Computed values

GGA-PBE predicts that tetragonal PdAu2Cu5 [P4/mmm, no. 123] has an incompressibility of 145 GPa.

EAM (force field) predicts that the (010) surface plane of orthorhombic Ta2WMo2 [Fmmm, no. 69] (4.6 Å slab) has a surface energy per unit area of 2.2 J/m2.

GGA-PBEsol gives a freestanding sheet of monoclinic PbSnO2 [P21/m, no. 11] (2 ML) a theoretical lowest direct band-gap energy E_dir of 1.898 eV.

SevenNet-0+D3(BJ) (machine-learned potential) gives monoclinic ordered Zr0.25Ti0.75SO [Cm, no. 8] a Voigt–Reuss–Hill shear modulus of 15.10 GPa, a polycrystalline Young's modulus (Hill) of 38.78 GPa, a highest phonon frequency at q = 0 for the cell used in the calculation of 758.0 cm⁻¹, an isotropic Poisson ratio (VRH) of 0.284, a polycrystalline longitudinal sound velocity of 3.973 km s⁻¹ and a polycrystalline transverse sound velocity of 2.183 km s⁻¹.